{"formula": "CuBiO2", "sg": "C2/m", "case": "(010) surface, 3.6 Å film", "xc": "DFT (r2SCAN)", "electron affinity [eV]": 2.9}
{"formula": "CoFe14Ge", "sg": "#65", "case": "neutral antisite Co on the Fe sublattice (Co_Fe) (site 1 of 6), 32-atom supercell", "xc": "DFT-PBEsol", "density of states within about 0.4 eV of the Fermi level [states/eV per atom]": 0.899, "spin polarisation near the Fermi level [%]": 0.97, "net spin moment of the cell [μB]": 65.5, "largest spin moment on one atom [μB]": 2.350}
{"formula": "Ir4Mo5Rh", "sg": "#123", "xc": "PET-OMAD-S (machine-learned potential)", "formation energy [eV per atom]": -0.3}
{"formula": "BaGePd2", "sg": "#166", "xc": "r2SCAN+rVV10", "density of states within about 0.2 eV of the Fermi level [states/eV per atom]": 0.573, "mean Fermi velocity [10⁵ m/s]": 5.887}